Calculated properties

SrGa4 in I4/mmm was studied in r2SCAN meta-GGA, where its formation energy equals -0.5 eV/atom.
The (10-10) surface plane of hexagonal MgSc2N in P63/mmc was studied in r2SCAN meta-GGA, where its surface energy equals 1.2 J/m2.
Within PBE0, triclinic NiMg16Sr7O24 in P1 is found to have a calculated band gap of 4.2 eV.
Within the study of a defect (r²SCAN, against HSE06's band edges, with one trapped carrier's self-interaction removed), antisite tellurium on the strontium sublattice in trigonal PdSrTeO6 in P312 is found to have a defect's formation energy in mid-gap, under the growth that favours it of 2.06 eV.
Within r2SCAN meta-GGA, interstitial N in Ti5NbC4 in C2/m is found to have a binding energy of one added N atom of 4.56 eV, a volume that one added N atom takes up of -0.5 Å³ and a change of the cell's net moment with one N atom added of -2.16 μB.
monoclinic Ta2Ca2O7 in P21 was studied in r2SCAN meta-GGA, where its formation energy equals -3.3 eV/atom.
The (1 1 0) surface plane of cubic AuPd2Mg in Fm-3m was studied in r2SCAN meta-GGA, where its surface energy equals 1.2 J/m2.
Within r²SCAN+rVV10, the (103) surface of CaGdMg2 in P4/mmm is found to have a surface energy of 0.9 J/m2.
A phosphorus self-interstitial in tetragonal ordered Mg0.5Hg0.5SiP2 in I-4 was studied in r²SCAN, against HSE06's band edges, where its defect's donor level, below the conduction-band bottom equals 0.85 eV, its defect's acceptor level, above the valence-band top equals 1.58 eV and its defect's deepest level, from the nearer band edge equals 0.85 eV.
Within r2SCAN meta-GGA, orthorhombic Zn5Pd4Sr2 in Fmmm is found to have a bulk modulus of 77 GPa.
Within r2SCAN meta-GGA, triclinic Rh8PbSr7Te8O48 in P1 (remark: the magnetic order is undecided) is found to have a largest atomic moment of 0.50 μB, a magnetisation of 0.02 T and a lead of parallel spins over the best other order of -1 meV per magnetic atom.
Y4Pt3Si in Pm was studied in r2SCAN meta-GGA, where its shear modulus equals 39 GPa and its Young's modulus equals 104 GPa.